crystal  symmetry  system  functional  remark  result
trigonal MgBeAsH  P3m1  at the lattice parameters of MgBePH  HSE12  doubtful  calculated band gap 0.23 eV
monoclinic Li4S3OH4  Pm  -  HSE06  doubtful: the cell and its end members may not have kept one structure  energy of mixing from LiOH and LiSH in the Ama2 structure 23.74 meV/atom
cubic Rh3Sn  Pm-3m  -  HSE06  without LO-TO splitting  highest zone-center phonon 229 cm-1
δ-Pd2Al3  P-3m1  pressure: 3 GPa  HSE06  -  volume 15.6 Å³/atom
rock-salt LaP  Fm-3m  -  HLE17  -  calculated band gap 1.01 eV
monoclinic CsHI2  C2/c  -  PBEsol  -  calculated band gap 3.90 eV
rhombohedral ordered In0.4Sc0.6N  R3m  at the lattice parameters of Ga2Sc3N5  r2SCAN  -  mean distance to the nearest neighbour 2.032 Å; mean distance from the In site to its 4 nearest neighbours 2.080 Å
Cs2AgBiBr6  Fm-3m  at 4 GPa  HSE06  -  volume 32.6 Å³/atom
trigonal TlMgYCl6  P312  -  PET-OMat-S (machine-learned potential)  -  formation energy -2.08 eV/atom
Hf2SiO  P63/mmc  +0.5% biaxial strain in the (0001) plane  PET-OMat-S (machine-learned potential)  without LO-TO splitting  highest zone-center phonon 397 cm-1
trigonal TiTaN2  P-3m1  -  PBEsol  -  volume 10.2 Å³/atom
monoclinic CdSnBiSb  Cm  -  rev-vdW-DF2  -  volume 38.5 Å³/atom